DFT results

Task: estimate the r2SCAN result for a (100) slab of SbO(SO$_4$) [P$\bar{1}$] (top layer O, then S, O, 2 O and O, from the bulk band edges).
Answer: valence band maximum below the vacuum level 8.33 eV

Q: What does r²SCAN+U give for YFe$_2$O$_4$ [C2/m]?
A: The net magnetization is 0.00 μB per atom.

Q: What does HSE06 give for the (010) triclinic Y6OsI10 surface [P-1, triclinic] (top layer I, then I and YI, from the bulk band edges)?
A: The valence band maximum below the vacuum level is 4.36 eV.

Task: estimate the r²SCAN+rVV10 result for the (11-1) surface of K2RuCl6 [C2/m] (ending in KCl2 over Cl, from the bulk band edges).
Answer: EA 5.54 eV

Task: estimate the r2SCAN result for a (10$\bar{1}$1) slab of magnesium carbodiimide (MgCN$_2$) [P6$_3$/mmc] (top layer half a layer of Mg, then N, from the bulk band edges).
Answer: valence band maximum below the vacuum level 4.70 eV

Task: estimate the r2SCAN result for the (0001) surface of V5Ge3 [P63/mcm] (ending in half a plane of V over V3Ge3).
Answer: direction-averaged surface stress (tensile positive) 2.0 N/m

Q: What does HSE06 give for the (10-2) surface of NaHSeO4 [P21/c] (ending in half a plane of O over H, from the bulk band edges)?
A: The EA is 3.48 eV.

Q: What does HSE06 give for substitutional O on the S site (OS) in arsenopyrite-type RuSbS?
A: The (1+/0) defect level above the top of the valence band is 0.08 eV, the (1+/0) defect level below the bottom of the conduction band is 1.46 eV, the (0/1-) defect level above the top of the valence band is 1.10 eV, the (0/1-) defect level below the bottom of the conduction band is 0.44 eV, the (1-/2-) defect level above the top of the valence band is 1.25 eV and the (1-/2-) defect level below the bottom of the conduction band is 0.29 eV.

Q: What does r²SCAN+rVV10 with HSE06 band edges give for F on S's site in 2H-WS2 [P63/mmc]?
A: The zero-phonon line (ZPL) for electron capture at q = +1 is 1.03 eV, the d$_{FC}$ (electron capture, initial charge state +1) is 0.40 eV, the average phonon energy for electron capture in charge state +1 is 25 meV, the lower-bound Huang-Rhys factor for capture of an electron by the defect with charge +1 is 15.8, the classical energy barrier to non-radiative electron capture by the defect in charge state +1 is 0.25 eV and the peak emission energy E$_{em}$ for electron capture at charge +1 (if radiative) is 0.63 eV.

Q: What does r2SCAN give for the (110) B2 CoGa surface [Pm$\bar{3}$m] (top layer CoGa, then CoGa)?
A: The surface energy is 1.60 J/m^2.

Q: What does r2SCAN give for the (210) alpha-Y$_2$TiO$_5$ surface (top layer 4 O, then O)?
A: The surface energy is 0.93 J/m^2.

Q: What does r2SCAN give for the (331) surface of antifluorite Mg2Ge [Fm-3m] (ending in Mg over Ge, from the bulk band edges)?
A: The valence band maximum below the vacuum level is 3.78 eV.